α-cristobalite SiO2(101) with 4.9 single silanols per nm², reaction O-SiMe3* + SiH(NMe2)3 → O-SiH(NMe2)2* + SiMe3(NMe2) (inhibitor's displacement; following O-H* + SiMe3(NMe2) → O-SiMe3* + HNMe2; the grafted Si is bonded to one O of the surface), 1.63 nm² cell | r2SCAN+rVV10 (remark: not checked against measurements; a higher saddle may lie on the way) | surface reaction barrier from the adsorbed reactant, E_act 2.49 eV | apparent barrier referenced to separated reactants 1.44 eV | backward barrier from the adsorbed products 1.98 eV | overall kinetic barrier for reaction and desorption (largest cumulative climb between any state and a later one) 2.49 eV
Si(100)-(2×1):H with one H on each dimer atom, etch step H2O2(g) → H2O (near the surface, with no covalent bond to it) + O (on the site's own Ge and its neighbour Si), with the surface's Ge-Si (the named bond) parted (the first reaction of H2O2 near the Ge-Si dimer bond of (*Si)2(*SiH)GeH; Ge in place of the reacting Si atom), 1.18 nm^2 surface supercell | rev-vdW-DF2//r2SCAN+rVV10 (remark: r2SCAN+rVV10 missed its lab check on barriers; another bond may react more easily) | forward activation barrier starting from the adsorbed reactant 0.56 eV | energy of the TS referenced to the separated reactants 0.35 eV | Ea,rev 4.78 eV | overall energy barrier (largest energy rise from any state to any later state) 0.56 eV